Calculated properties

## Nb₁₀Ge₇ (P3̄1m, no. 162)
r2SCAN meta-GGA results
bulk modulus: 186 GPa

## Cs2PdH4 (P42/mnm)
r2SCAN+rVV10 results
bulk modulus: 14 GPa

## LaYIrZn (F4̄3m, no. 216)
r2SCAN meta-GGA results
bulk modulus: 88 GPa

## Ni₃InGe₂ (P6/mmm, no. 191)
r2SCAN meta-GGA results
bulk modulus: 144 GPa